At the r2SCAN+rVV10 level, HfCl4 adsorbed on Cl-terminated monoclinic HfO2(-111) (2.3 terminal and 6.9 bridging Cl nm⁻²) (surface cell area 1.31 nm²) (remark: includes the strain of a crowded layer) shows a shortest distance from the molecule's Hf to the surface's Cl of 2.82 Å and a net Bader charge on the adsorbed molecule of -0.03 e.